Computed values

r2SCAN+rVV10 gives CrAsS3 [Pnma, no. 62] a S a-axis RMS displacement at 298 K of 0.116 angstrom, a r.m.s. amplitude of vibration of sulfur parallel to the b axis at 298 K of 0.083 angstrom and an rms vibrational amplitude of sulfur in the c direction at 298 K of 0.105 angstrom. r2SCAN+U gives CaV2O5 [Pmmn, no. 59] an O a-axis RMS displacement at 298 K of 0.091 angstrom, a r.m.s. amplitude of vibration of oxygen parallel to the b axis at 298 K of 0.084 angstrom and an rms vibrational amplitude of oxygen in the c direction at 298 K of 0.093 angstrom. r2SCAN+rVV10 predicts that K3ScP2 [Ibam] has a P a-axis RMS displacement at 298 K of 0.126 angstrom, a r.m.s. amplitude of vibration of phosphorus parallel to the b axis at 298 K of 0.129 angstrom and an rms vibrational amplitude of phosphorus in the c direction at 298 K of 0.117 angstrom. r2SCAN gives Nd3FeGaS7 [P63] an rms vibrational amplitude of sulfur in the c direction at 298 K of 0.095 angstrom and an rms vibrational amplitude of sulfur in a direction perpendicular to c at 298 K of 0.095 angstrom. r2SCAN+rVV10 gives C8H10N4NiO6S2 [P-1, no. 2] a Ni a-axis RMS displacement at 298 K of 0.121 angstrom, a r.m.s. amplitude of vibration of nickel parallel to the b axis at 298 K of 0.117 angstrom, an rms vibrational amplitude of nickel in the c direction at 298 K of 0.092 angstrom, a C a-axis RMS displacement at 298 K of 0.116 angstrom, a r.m.s. amplitude of vibration of carbon parallel to the b axis at 298 K of 0.113 angstrom and an rms vibrational amplitude of carbon in the c direction at 298 K of 0.093 angstrom. r2SCAN+U gives MgV4O10 [P-1, no. 2] a Mg a-axis RMS displacement at 298 K of 0.094 angstrom, a r.m.s. amplitude of vibration of magnesium parallel to the b axis at 298 K of 0.069 angstrom, an rms vibrational amplitude of magnesium in the c direction at 298 K of 0.082 angstrom, a V a-axis RMS displacement at 298 K of 0.071 angstrom, a r.m.s. amplitude of vibration of vanadium parallel to the b axis at 298 K of 0.070 angstrom and an rms vibrational amplitude of vanadium in the c direction at 298 K of 0.065 angstrom. r2SCAN gives Li2PdP2O7 [Imma, no. 74] a P a-axis RMS displacement at 298 K of 0.106 angstrom, a r.m.s. amplitude of vibration of phosphorus parallel to the b axis at 298 K of 0.078 angstrom, an rms vibrational amplitude of phosphorus in the c direction at 298 K of 0.103 angstrom, an O a-axis RMS displacement at 298 K of 0.123 angstrom, a r.m.s. amplitude of vibration of oxygen parallel to the b axis at 298 K of 0.093 angstrom and an rms vibrational amplitude of oxygen in the c direction at 298 K of 0.122 angstrom. r2SCAN+rVV10 gives La4N2Te2Se [C2/m, no. 12] a La a-axis RMS displacement at 298 K of 0.087 angstrom, a r.m.s. amplitude of vibration of lanthanum parallel to the b axis at 298 K of 0.085 angstrom, an rms vibrational amplitude of lanthanum in the c direction at 298 K of 0.091 angstrom, a N a-axis RMS displacement at 298 K of 0.087 angstrom, a r.m.s. amplitude of vibration of nitrogen parallel to the b axis at 298 K of 0.092 angstrom and an rms vibrational amplitude of nitrogen in the c direction at 298 K of 0.099 angstrom. r2SCAN+U predicts that Ca2Mn(PO4)2·2H2O [P-1] has a Ca a-axis RMS displacement at 298 K of 0.085 angstrom, a r.m.s. amplitude of vibration of calcium parallel to the b axis at 298 K of 0.081 angstrom, an rms vibrational amplitude of calcium in the c direction at 298 K of 0.091 angstrom, a Mn a-axis RMS displacement at 298 K of 0.088 angstrom, a r.m.s. amplitude of vibration of manganese parallel to the b axis at 298 K of 0.088 angstrom and an rms vibrational amplitude of manganese in the c direction at 298 K of 0.102 angstrom. r2SCAN+U predicts that SrMnGe2O6 [C2/c, no. 15] has a Ge a-axis RMS displacement at 298 K of 0.065 angstrom, a r.m.s. amplitude of vibration of germanium parallel to the b axis at 298 K of 0.074 angstrom, an rms vibrational amplitude of germanium in the c direction at 298 K of 0.069 angstrom, an O a-axis RMS displacement at 298 K of 0.090 angstrom, a r.m.s. amplitude of vibration of oxygen parallel to the b axis at 298 K of 0.092 angstrom and an rms vibrational amplitude of oxygen in the c direction at 298 K of 0.089 angstrom. r2SCAN+rVV10 predicts that AgInGeSe4 [I-4, no. 82] has an rms vibrational amplitude of silver in the c direction at 298 K of 0.161 angstrom, an rms vibrational amplitude of silver in a direction perpendicular to c at 298 K of 0.178 angstrom, an rms vibrational amplitude of indium in the c direction at 298 K of 0.131 angstrom, an rms vibrational amplitude of indium in a direction perpendicular to c at 298 K of 0.124 angstrom, an rms vibrational amplitude of germanium in the c direction at 298 K of 0.111 angstrom and an rms vibrational amplitude of germanium in a direction perpendicular to c at 298 K of 0.123 angstrom. r2SCAN+U gives Nd2Mo2O7 [I41/a, no. 88] an rms vibrational amplitude of neodymium in the c direction at 298 K of 0.082 angstrom, an rms vibrational amplitude of neodymium in a direction perpendicular to c at 298 K of 0.082 angstrom, an rms vibrational amplitude of molybdenum in the c direction at 298 K of 0.055 angstrom, an rms vibrational amplitude of molybdenum in a direction perpendicular to c at 298 K of 0.056 angstrom, an rms vibrational amplitude of oxygen in the c direction at 298 K of 0.076 angstrom and an rms vibrational amplitude of oxygen in a direction perpendicular to c at 298 K of 0.077 angstrom. r2SCAN predicts that BaTiOF4 [Pbcm] has an O a-axis RMS displacement at 298 K of 0.106 angstrom, a r.m.s. amplitude of vibration of oxygen parallel to the b axis at 298 K of 0.106 angstrom, an rms vibrational amplitude of oxygen in the c direction at 298 K of 0.090 angstrom, a F a-axis RMS displacement at 298 K of 0.133 angstrom, a r.m.s. amplitude of vibration of fluorine parallel to the b axis at 298 K of 0.113 angstrom and an rms vibrational amplitude of fluorine in the c direction at 298 K of 0.127 angstrom. r2SCAN gives low-temperature monoclinic barium bismuth oxide [P21/c, no. 14] an O a-axis RMS displacement at 298 K of 0.121 angstrom, a r.m.s. amplitude of vibration of oxygen parallel to the b axis at 298 K of 0.139 angstrom and an rms vibrational amplitude of oxygen in the c direction at 298 K of 0.123 angstrom. r2SCAN gives lanthanum rhodium oxide [Pnma, no. 62] a La a-axis RMS displacement at 298 K of 0.074 angstrom, a r.m.s. amplitude of vibration of lanthanum parallel to the b axis at 298 K of 0.071 angstrom, an rms vibrational amplitude of lanthanum in the c direction at 298 K of 0.074 angstrom, a Rh a-axis RMS displacement at 298 K of 0.057 angstrom, a r.m.s. amplitude of vibration of rhodium parallel to the b axis at 298 K of 0.055 angstrom and an rms vibrational amplitude of rhodium in the c direction at 298 K of 0.058 angstrom. r2SCAN+rVV10 gives ordered Ba3Sb0.5P1.5 [P21/m, no. 11] a Ba a-axis RMS displacement at 298 K of 0.130 angstrom, a r.m.s. amplitude of vibration of barium parallel to the b axis at 298 K of 0.126 angstrom, an rms vibrational amplitude of barium in the c direction at 298 K of 0.125 angstrom, a Sb a-axis RMS displacement at 298 K of 0.126 angstrom, a r.m.s. amplitude of vibration of antimony parallel to the b axis at 298 K of 0.113 angstrom and an rms vibrational amplitude of antimony in the c direction at 298 K of 0.124 angstrom. r2SCAN+rVV10 predicts that AgMn2GeTe4 [I-42m, no. 121] has an rms vibrational amplitude of tellurium in the c direction at 298 K of 0.155 angstrom and an rms vibrational amplitude of tellurium in a direction perpendicular to c at 298 K of 0.144 angstrom. r2SCAN predicts that PtSiSb [P21/c, no. 14] has a Pt a-axis RMS displacement at 298 K of 0.061 angstrom, a r.m.s. amplitude of vibration of platinum parallel to the b axis at 298 K of 0.059 angstrom, an rms vibrational amplitude of platinum in the c direction at 298 K of 0.061 angstrom, a Si a-axis RMS displacement at 298 K of 0.071 angstrom, a r.m.s. amplitude of vibration of silicon parallel to the b axis at 298 K of 0.068 angstrom and an rms vibrational amplitude of silicon in the c direction at 298 K of 0.069 angstrom. r2SCAN+rVV10 predicts that CsLuS2 [R-3m, no. 166] has an rms vibrational amplitude of cesium in the c direction at 298 K of 0.112 angstrom, an rms vibrational amplitude of cesium in a direction perpendicular to c at 298 K of 0.124 angstrom, an rms vibrational amplitude of lutetium in the c direction at 298 K of 0.088 angstrom, an rms vibrational amplitude of lutetium in a direction perpendicular to c at 298 K of 0.082 angstrom, an rms vibrational amplitude of sulfur in the c direction at 298 K of 0.089 angstrom and an rms vibrational amplitude of sulfur in a direction perpendicular to c at 298 K of 0.089 angstrom. r2SCAN+U gives GaCrO3 [C2/c, no. 15] a Ga a-axis RMS displacement at 298 K of 0.062 angstrom, a r.m.s. amplitude of vibration of gallium parallel to the b axis at 298 K of 0.064 angstrom, an rms vibrational amplitude of gallium in the c direction at 298 K of 0.061 angstrom, a Cr a-axis RMS displacement at 298 K of 0.059 angstrom, a r.m.s. amplitude of vibration of chromium parallel to the b axis at 298 K of 0.055 angstrom and an rms vibrational amplitude of chromium in the c direction at 298 K of 0.053 angstrom. r2SCAN predicts that Ba2CuO3 [Immm, no. 71] has a Ba a-axis RMS displacement at 298 K of 0.083 angstrom, a r.m.s. amplitude of vibration of barium parallel to the b axis at 298 K of 0.085 angstrom, an rms vibrational amplitude of barium in the c direction at 298 K of 0.082 angstrom, a Cu a-axis RMS displacement at 298 K of 0.086 angstrom, a r.m.s. amplitude of vibration of copper parallel to the b axis at 298 K of 0.076 angstrom and an rms vibrational amplitude of copper in the c direction at 298 K of 0.075 angstrom. r2SCAN predicts that Sr5Ge2N6 [C2/c, no. 15] has a Sr a-axis RMS displacement at 298 K of 0.112 angstrom, a r.m.s. amplitude of vibration of strontium parallel to the b axis at 298 K of 0.105 angstrom, an rms vibrational amplitude of strontium in the c direction at 298 K of 0.103 angstrom, a Ge a-axis RMS displacement at 298 K of 0.070 angstrom, a r.m.s. amplitude of vibration of germanium parallel to the b axis at 298 K of 0.082 angstrom and an rms vibrational amplitude of germanium in the c direction at 298 K of 0.071 angstrom. r2SCAN predicts that potassium tetrahydridozincate [Pnma, no. 62] has a K a-axis RMS displacement at 298 K of 0.152 angstrom, a r.m.s. amplitude of vibration of potassium parallel to the b axis at 298 K of 0.156 angstrom, an rms vibrational amplitude of potassium in the c direction at 298 K of 0.157 angstrom, a Zn a-axis RMS displacement at 298 K of 0.131 angstrom, a r.m.s. amplitude of vibration of zinc parallel to the b axis at 298 K of 0.130 angstrom and an rms vibrational amplitude of zinc in the c direction at 298 K of 0.128 angstrom. r2SCAN+U predicts that double perovskite Ca2FeTaO6 has a Ta a-axis RMS displacement at 298 K of 0.055 angstrom, a r.m.s. amplitude of vibration of tantalum parallel to the b axis at 298 K of 0.054 angstrom, an rms vibrational amplitude of tantalum in the c direction at 298 K of 0.055 angstrom, an O a-axis RMS displacement at 298 K of 0.078 angstrom, a r.m.s. amplitude of vibration of oxygen parallel to the b axis at 298 K of 0.079 angstrom and an rms vibrational amplitude of oxygen in the c direction at 298 K of 0.079 angstrom. r2SCAN predicts that GdCu2O4 [C2/c] has an O a-axis RMS displacement at 298 K of 0.080 angstrom, a r.m.s. amplitude of vibration of oxygen parallel to the b axis at 298 K of 0.067 angstrom and an rms vibrational amplitude of oxygen in the c direction at 298 K of 0.079 angstrom. r2SCAN predicts that potassium monosilicide [I41/acd, no. 142] has an rms vibrational amplitude of potassium in the c direction at 298 K of 0.170 angstrom, an rms vibrational amplitude of potassium in a direction perpendicular to c at 298 K of 0.166 angstrom, an rms vibrational amplitude of silicon in the c direction at 298 K of 0.142 angstrom and an rms vibrational amplitude of silicon in a direction perpendicular to c at 298 K of 0.143 angstrom. r2SCAN gives BaPdIrO6 [P312, no. 149] an rms vibrational amplitude of oxygen in the c direction at 298 K of 0.107 angstrom and an rms vibrational amplitude of oxygen in a direction perpendicular to c at 298 K of 0.096 angstrom. r2SCAN gives La3Si2O8Cl [C2/c, no. 15] a La a-axis RMS displacement at 298 K of 0.079 angstrom, a r.m.s. amplitude of vibration of lanthanum parallel to the b axis at 298 K of 0.077 angstrom, an rms vibrational amplitude of lanthanum in the c direction at 298 K of 0.072 angstrom, a Si a-axis RMS displacement at 298 K of 0.075 angstrom, a r.m.s. amplitude of vibration of silicon parallel to the b axis at 298 K of 0.068 angstrom and an rms vibrational amplitude of silicon in the c direction at 298 K of 0.065 angstrom. r2SCAN gives Na3AgO2 [Ibam, no. 72] an O a-axis RMS displacement at 298 K of 0.095 angstrom, a r.m.s. amplitude of vibration of oxygen parallel to the b axis at 298 K of 0.095 angstrom and an rms vibrational amplitude of oxygen in the c direction at 298 K of 0.103 angstrom. r2SCAN+rVV10 predicts that Ag3NbTe2S2 [Cmm2, no. 35] has an Ag a-axis RMS displacement at 298 K of 0.161 angstrom, a r.m.s. amplitude of vibration of silver parallel to the b axis at 298 K of 0.169 angstrom, an rms vibrational amplitude of silver in the c direction at 298 K of 0.170 angstrom, a Nb a-axis RMS displacement at 298 K of 0.100 angstrom, a r.m.s. amplitude of vibration of niobium parallel to the b axis at 298 K of 0.104 angstrom and an rms vibrational amplitude of niobium in the c direction at 298 K of 0.109 angstrom. r2SCAN+rVV10 gives Sr2GaSiP [P21/m] a Sr a-axis RMS displacement at 298 K of 0.127 angstrom, a r.m.s. amplitude of vibration of strontium parallel to the b axis at 298 K of 0.102 angstrom, an rms vibrational amplitude of strontium in the c direction at 298 K of 0.106 angstrom, a Ga a-axis RMS displacement at 298 K of 0.102 angstrom, a r.m.s. amplitude of vibration of gallium parallel to the b axis at 298 K of 0.101 angstrom and an rms vibrational amplitude of gallium in the c direction at 298 K of 0.110 angstrom. r2SCAN+rVV10 gives Cr2TiTe4 [C2/m] a Cr a-axis RMS displacement at 298 K of 0.092 angstrom, a r.m.s. amplitude of vibration of chromium parallel to the b axis at 298 K of 0.090 angstrom, an rms vibrational amplitude of chromium in the c direction at 298 K of 0.088 angstrom, a Ti a-axis RMS displacement at 298 K of 0.084 angstrom, a r.m.s. amplitude of vibration of titanium parallel to the b axis at 298 K of 0.096 angstrom and an rms vibrational amplitude of titanium in the c direction at 298 K of 0.090 angstrom.